Computed values

TaMo2Si4 (Amm2, orthorhombic) by LDA (remark: doubtful: it includes the strain energy of another functional's geometry) -> ΔH_mix relative to Mo3Si4 (I4/mmm) and Ta3Si4 (I4/mmm) -5.312 meV atom⁻¹